| crystal | space group | case | functional | remark | result |
|---|---|---|---|---|---|
| zinc-blende GaP | F-43m | Pd on Ga's site, net spin 1 μB at charge -2 and 0 μB at charge -3 | DFT-HSE06 | such energies were too low in their lab check | vertical emission energy if radiative (electron capture at charge -2) 0.08 eV; vertical photoionization energy (electron release from charge -3) 0.43 eV; vertical emission energy if radiative (hole capture at charge -3) 1.83 eV; vertical photoionization energy (hole release from charge -2) 2.17 eV |
| cubic GaAs | - | As-site Si neighboring antisite Ga on the As sublattice, charge 0, spin 1/2, about C1 symmetry, nucleus: Ga with 3 As at 2.42 to 2.49 Å and 1 Ga at 2.50 Å, 2.5 Å from the atom with the most spin | r2SCAN on HSE06 geometries | sensitive to the k-mesh | net spin on the atom (in its Voronoi cell) 0.092 electrons |
| H interstitial in amorphous SnO2 | - | 156-atom sample no. 1, Fermi level at the conduction band minimum, against ½H2 | DFT-HSE06 | a learned potential made the glass; not checked against measurements; includes a lasting rearrangement of the glass | formation energy at the most stable site (charge -1, as a hydroxyl beside two trapped electrons) -0.66 eV |
| subsurface interstitial P under the Ir(100) surface | - | 1.7 P atoms/nm², most stable site 2.15 to 4.3 Å deep | rev-vdW-DF2 | this method missed its lab check on pure metals; the real surface reconstructs, unlike this one; a host atom moved far off its site; reference state: not fully relaxed | energy relative to P on the surface 4.71 eV |
| ordered Hf0.5Zr0.5O2 | No. 4 | Hf-site Rh, an ordered alloy | r2SCAN with HSE06 band edges | less sure for a partly filled d or f shell; the host's gap may be too narrow | transition level above valence band (-1/-2) 3.64 eV; transition level below conduction band (-1/-2) 2.07 eV; transition level above valence band (-2/-3) 4.05 eV; transition level below conduction band (-2/-3) 1.66 eV |
| amorphous GeO2 | - | one triplet O2 molecule | transition-state theory on r2SCAN+rVV10 | not checked against measurements; a learned potential made the glass; the search can miss sites where the gas takes an electron or reacts; uncertain by an order of magnitude or more; a real film may be far more permeable; in some cells the barrier is only a lower bound for its path | log10 of the permeability in mol/(m s Pa) (dilute gas, 25 °C, median over 5 cells) -22.9; log10 of the permeability in mol/(m s Pa) (dilute gas, 200 °C, median over 5 cells) -20.1; log10 of the permeability in mol/(m s Pa) (dilute gas, 400 °C, median over 5 cells) -18.6 |
| a-InGaZnO (In:Ga:Zn = 2:3:1) | - | O atom (of those within 4 Å) whose 1s level changes most at an O vacancy (charge +2) | r2SCAN with a full core hole | such values missed their lab check; a learned potential made the glass; some sites include a lasting rearrangement of the glass | shift of the centroid of the O K-edge absorption (relative to the same atom without the defect, mean over the 7 sites where it's bonded to 1 In and 2 Ga) -0.06 eV; shift of the centroid of the O K-edge absorption (relative to the same atom without the defect, mean over the 4 sites where it's bonded to 1 In, 2 Ga and 1 Zn) -0.22 eV |
| gas-phase abstraction Rh(EtCp)(CO)2 + O → Rh(cyclo[C(CHCH3)CHCHCHCH])(CO)2 + OH | - | - | transition-state theory with Eckart tunneling on ωB97M-V//ωB97X-D3(BJ) | not checked against measurements; overstated, as the saddle lies below the reactants | log10 of the reaction probability per collision (100 °C, high-pressure limit) 0.0; log10 of the reaction probability per collision (200 °C, high-pressure limit) -0.1; log10 of the reaction probability per collision (300 °C, high-pressure limit) -0.4; log10 of the reaction probability per collision (400 °C, high-pressure limit) -0.7 |
| cubic ordered ZnSe0.25S0.75 | No. 215 | Zn-site C, an ordered alloy | DD-RSH-CAM | - | distance from the C atom to its nearest neighbour, S (charge +2) 1.87 Å; displacement of the C atom from the lattice site (charge +2) 0.04 Å; distance from the C atom to its nearest neighbour, S (charge +1) 1.76 Å; displacement of the C atom from the lattice site (charge +1) 0.64 Å; distance from the C atom to its nearest neighbour, S (charge -1) 1.57 Å; displacement of the C atom from the lattice site (charge -1) 2.65 Å |
| Al(N(CH3)2)3 adsorbed on Al/Ni-terminated NiAl(110) precovered with 3.0 (EtCp) per nm² | - | 1.64 nm² cell | rev-vdW-DF2 | this method missed its lab check on clean surfaces; it may split as it lands; it binds differently on the clean surface | change in adsorption energy from the clean surface (positive if weaker) 1.65 eV |
| zinc-blende AlAs | - | Al vacancy, net spin 1 μB at charge -2 and 0 μB at charge -3 | HISS | such values missed their lab check | vertical emission energy if radiative (electron capture at charge -2) 0.35 eV; vertical photoionization energy (electron release from charge -3) 1.09 eV; vertical emission energy if radiative (hole capture at charge -3) 1.28 eV; vertical photoionization energy (hole release from charge -2) 2.03 eV |
| fluorine–oxygen-vacancy complex in the vicinity of the Ge(001)–GeO2 interface | - | 0.4 Å into the amorphous GeO2 from interface 1 | DFT-HSE06 | one site in one model | net spin moment (charge state +1) 0.00 μB; length of the F atom's shortest bond, to Ge (charge state +1) 1.770 Å; intrinsic atomic orbital (IAO) charge of the F atom (charge state +1) -0.54 e |
| In-Ga-O in the amorphous phase (In:Ga at. ratio 2:1) | - | O atom (bonded to 2 In and 2 Ga; to 1 In and 2 Ga without the defect; 3.25 Å from the defect) at an O vacancy holding one H (charge -1; as H on metal; the missing O was bonded to 2 In and 1 Ga; nearest metals Ga at 1.6 Å, In at 1.9 Å, In at 2.4 Å, In at 3.1 Å and Ga at 3.1 Å) | LAK on r2SCAN geometries | such values missed their lab check; a learned potential made the glass; metals trap two of the electrons, and in HSE06 such forms are almost never as stable as charge +1 | quadrupole coupling C_Q of ¹⁷O 2.04 MHz |
| H-decorated V_O near the interface of Al-doped HfO2/SiO2 on Si(001) | - | 0.5 Å into the amorphous SiO2 from interface 2, the first interface of SiO2 with HfO2 | HISS | one site in one model; not checked against measurements | binding energy (positive if bound) relative to a free H atom (charge 0 before and after) 0.80 eV |
| reaction 2 Ni(Me-amd)2(g) + 3 SiH2I2(g) → Ni2Si(s) + 2 SiI3N(C(CH3)(NCH3))(CH3)(g) + 2 HMe-amd(g) + 2 H2(g) | - | HMe-amd: N,N'-dimethylacetamidine, Me-amd: N,N'-dimethylacetamidinate | rev-vdW-DF2 | this method missed its lab check, putting depositions too far uphill | electronic reaction energy -5.95 eV; reaction free energy with each gas at 1 bar (200 °C) -6.00 eV; reaction free energy with each gas at 1 bar (300 °C) -6.05 eV; reaction free energy with each gas at 1 bar (400 °C) -6.11 eV |
| amorphous In-Ga-Zn oxide (In:Ga:Zn = 3:1:2) | - | In atom (with a share of the trapped electrons; neighbours O at 2.06, 2.15 and 2.16 Å; nearest metal In at 2.87 Å; 1.28 Å from the defect) at an O vacancy with one H 4.0 Å away (charge -1; as H on metal; the missing O was bonded to 2 In and 2 Zn; the metals nearest to the vacant site are In at 1.3 Å, In at 1.7 Å, In at 2.8 Å, Zn at 3.8 Å and Ga at 3.8 Å) | r2SCAN ΔSCF | not checked against measurements; a learned potential made the glass; metals trap two of the electrons, and in HSE06 such forms are almost never as stable as charge +1; without the cell's charged background, about 0.2 eV higher per unit of positive charge | core-level In 3d binding-energy shift (relative to its element's mean in the defect-free film) -0.51 eV |
| amorphous In-Ga-Zn oxide (In:Ga:Zn = 5:1:6) | - | Zn atom (neighbours O at 1.91, 1.96, 1.98, 2.10 and 2.27 Å; nearest metal Zn at 2.83 Å; 2.67 Å from the defect) at interstitial H (charge +1; as a hydroxyl; nearest metals In at 2.6 Å, In at 2.6 Å, Zn at 2.7 Å, Zn at 2.7 Å and In at 3.0 Å) | HSE06 on r2SCAN geometries | such values missed their lab check; a learned potential made the glass | quadrupole coupling C_Q of ⁶⁷Zn 16.6 MHz; field-gradient asymmetry η 0.34 |
| an extra Ga atom in amorphous Al3O3N | - | charge +1, mean over cells | DFT-r2SCAN | a learned potential made the glass | Bader charge of Ga (at the start of migration) 0.65 e; net spin moment (at the start of migration) 0.0 μB; distance from Ga to its nearest atom (at the start of migration) 1.97 Å; strain energy of the glass (at the start of migration) 3.18 eV |
| a-InGaZnO (In:Ga:Zn = 2:1:3) | - | O atom (bonded to 1 In, 1 Ga and 1 Zn; 2.87 Å from the defect) at an O vacancy holding one H (charge +1; as H on metal; the missing O was bonded to 1 Ga and 2 Zn; nearest metals Ga at 1.8 Å, Zn at 1.9 Å, Zn at 2.1 Å, Zn at 2.9 Å and Ga at 3.3 Å) | DFT-r2SCAN | not checked against measurements; a learned potential made the glass; without the cell's charged background, about 0.2 eV higher per unit of positive charge; with the core hole its sign may differ | initial-state O 1s binding-energy shift (relative to its element's mean in the defect-free film) 0.01 eV; initial-state O 1s binding-energy shift (relative to the same atom without the defect) 0.30 eV |
| aqueous-phase Si–N bond breaking by H3PO4 in silicon nitride modeled by the SiF3-NHSiF3 cluster | - | 3 further explicit waters, etchant at 1 mol/L, associative path | ωB97M-V/SMD//B3LYP-D4 | this method missed its lab check | electronic energy of the third intermediate relative to the separated reactants (adduct) -99.0 kJ/mol; electronic energy of the fourth transition state relative to the separated reactants (Si-N breaks and H transfer) -67.5 kJ/mol; electronic energy of the product complex relative to the separated reactants -91.3 kJ/mol |
| unsupported (111) nanosheet comprising 6 cationic layers of orthorhombic Pca21-ZrO2 | - | polar axis c, 1×2 cell, with 2 × (OH⁻ added on the positive face and H⁺ added on the negative face), doped with 2 Y for Zr and 1 O vacancy per 92 Å² cell, dopants in the outermost cation layer at the polarization's negative face | PBEsol on r2SCAN+rVV10 geometries | not checked against measurements; includes a lasting rearrangement of the host | solution energy (taking up bixbyite Y2O3 and giving off monoclinic ZrO2) -0.565 eV per Y |
| theta-Al2O3 | No. 12 | O-site N neighboring Al-site Mg, in its lowest form at each charge | DD-r2SCAN | not checked against measurements | lowest principal value of the elastic dipole (positive if it expands the crystal) (charge 0) -5.2 eV; middle principal value of the elastic dipole (positive if it expands the crystal) (charge 0) 14.4 eV; highest principal value of the elastic dipole (positive if it expands the crystal) (charge 0) 18.5 eV |
| tetragonal Ti2CN | No. 141 | migration of the Sb_Ti–V_Ti pair, an ordered alloy | DFT-r2SCAN | this method missed its lab check | activation energy of diffusion at a fixed vacancy concentration 3.99 eV |
| bare m-HfO2(001) surface | - | etch step *HfF2 + HF(g) → *HfF2-F + H (on 1 O), where F is shared with Hf (HF splitting its H-F bond; once the site has reacted with 2 HF), 1.06 nm² cell | RPBE//r2SCAN+rVV10 | not checked against measurements; the surface is metastable, as it has a lower form | adsorption energy before reaction (negative if bound) -0.06 eV |